Simulation summary

We ran DFT (PBEsol) on rhombohedral Co2IrRh (space group R-3m) (remark: doubtful) and found that its magnetization M is 0.86 Bohr magnetons per atom.
When orthorhombic GeO6Si2 (space group C222) (+1% equibiaxial strain in (001)) is calculated with DFT (PBE) (remark: doubtful), the hole effective mass (harmonic mean over directions) is 2.852 m_e.